Simulation summary

r²SCAN with the RPA's correction predicts that orthorhombic nickel germanide (Pnma) has a mean formation energy of a set of vacancies (RPA-corrected) of 1.26 eV.